First-principles data

Compound & Symmetry & Case & Method & Remark & Result \\
\hline
rhodium trifluoride & Fd-3m, #227 & Vac(F)^{0} center, 32-atom simulation cell & LDA & doubtful: the moment doesn't fit the electron count, so bands are partly filled on this k-mesh & total magnetic moment per cell 0.539 Bohr magnetons; largest local spin magnetic moment μ_spin 0.183 Bohr magnetons \\
InN3ScY & Imm2, #44 & Vac(In)^{0} center, 30-atom simulation cell & LDA & doubtful: the moment doesn't fit the electron count, so bands are partly filled on this k-mesh & total magnetic moment per cell 0.793 Bohr magnetons; largest local spin magnetic moment μ_spin 0.079 Bohr magnetons \\
Mg2Cd2S3Te & R3m & As substituting for Te, 1 in 4 & PBEsol & doubtful: the moment doesn't fit the electron count, so bands are partly filled on this k-mesh & total magnetic moment per cell 0.556 Bohr magnetons; largest local spin magnetic moment μ_spin 0.192 Bohr magnetons \\
double perovskite Ca2FeO6Os & - & Ta(Os) center, 1/4 substitution & TM & doubtful & total magnetic moment per cell 3 Bohr magnetons; largest local spin magnetic moment μ_spin 3.812 Bohr magnetons \\
AuLaS2 & R-3m, #166 & Pt(Au) center, 1/7 substitution & PBEsol & - & total magnetic moment per cell 0.999 Bohr magnetons; largest local spin magnetic moment μ_spin 0.470 Bohr magnetons \\
tavorite CoFLiO4S & - & Vac(F)^{0} center, 32-atom simulation cell & r²SCAN & - & total magnetic moment per cell 11 Bohr magnetons; largest local spin magnetic moment μ_spin 2.603 Bohr magnetons \\
antimony sulfobromide & Pnma, #62 & S(Sb)^{0} center, 24-atom simulation cell & rVV10 & - & total magnetic moment per cell 1 Bohr magnetons; largest local spin magnetic moment μ_spin 0.248 Bohr magnetons \\
KScSeTe & R3m, #160 & Vac(Se)^{0} center, 28-atom simulation cell & BEEF-vdW & doubtful: the moment doesn't fit the electron count, so bands are partly filled on this k-mesh & total magnetic moment per cell 1.733 Bohr magnetons; largest local spin magnetic moment μ_spin 0.153 Bohr magnetons \\
hafnon (hafnium silicate) & - & Na(Hf) center, x_Na = 25% & TASK & - & total magnetic moment per cell 3 Bohr magnetons; largest local spin magnetic moment μ_spin 0.475 Bohr magnetons \\
Al3MoN6W2 & P3m1, #156 & Vac(N)^{0} center (site 4 of 6), 48-atom simulation cell & HSE06 & doubtful & total magnetic moment per cell 3.094 Bohr magnetons \\
zinc telluride & P6_422, #181 & W(Zn) center, 1/12 substitution & LDA & doubtful: the moment doesn't fit the electron count, so bands are partly filled on this k-mesh & total magnetic moment per cell 2.556 Bohr magnetons; largest local spin magnetic moment μ_spin 1.896 Bohr magnetons \\
tetragonal BaO2 & I4/mmm & Sc substituting for Ba, 12.5% Sc & r2SCAN+D3(BJ) & - & total magnetic moment per cell 1 Bohr magnetons; largest local spin magnetic moment μ_spin 0.663 Bohr magnetons \\
silica & P-1, #2 & Mg(Si) center (site 2 of 2), 1/12 substitution & r²SCAN & - & total magnetic moment per cell 2 Bohr magnetons; largest local spin magnetic moment μ_spin 0.451 Bohr magnetons \\
boron nitride & P-6m2, #187 & Au(B) center (site 1 of 2), x_Au = 5.56% & PBEsol+SOC & - & total magnetic moment per cell 1.948 Bohr magnetons; largest local spin magnetic moment μ_spin 0.405 Bohr magnetons; largest magnitude of the atomic orbital moment μ_L 0.065 Bohr magnetons \\
Cs2NiP2S6 & P2_1/c, #14 & Ba(Cs) center, 1/8 substitution & PBEsol & - & total magnetic moment per cell 7 Bohr magnetons; largest local spin magnetic moment μ_spin 1.199 Bohr magnetons \\
Al4Ga2N3P3 & Cm, #8 & Fe(Ga) center (4-fold site), 1/4 substitution & LDA & doubtful: the moment doesn't fit the electron count, so bands are partly filled on this k-mesh & total magnetic moment per cell 4.545 Bohr magnetons; largest local spin magnetic moment μ_spin 3.602 Bohr magnetons \\